| Compound | Space group | System | Method | Remark | Result |
|---|---|---|---|---|---|
| ordered Zr0.75Ti0.25O2 | #21 | -2.25% equibiaxial strain in (100) | PBE+U | doubtful: it includes the strain energy of another functional's geometry | energy relative to the unstrained cell 15.36 meV/atom |
| ordered Ti1.5Zr0.5N | #38 | pressure: 15 GPa | DFT-PBEsol | - | volume 12.2 Å³/atom |
| VSn2NbTe8 | P2/m | - | PBE+D3(BJ) | - | computed band gap 0.00 eV |
| AgCu2Al | R-3m | - | EAM (force field) | - | lowest optical phonon at the zone centre (negative if imaginary) 49.83 cm⁻¹ |